Computed values

BrCo2Gd2 [P-6m2, no. 187] by r2SCAN meta-GGA => absorptive part ε_2 of the interband dielectric function averaged from 800 to 2500 nm 12
Br6RbW [C2/c, no. 15] by r2SCAN+U+rVV10 => main component V_zz of the EFG tensor at Rb 1.15 ×10²¹ V/m², electric field gradient asymmetry η at the rubidium nucleus 0.76, magnitude of C_Q(Rb) 3.70 MHz, highest NQR transition frequency for Rb 2.02 MHz, main component V_zz of the EFG tensor at W 25.2 ×10²¹ V/m², electric field gradient asymmetry η at the tungsten nucleus 0.68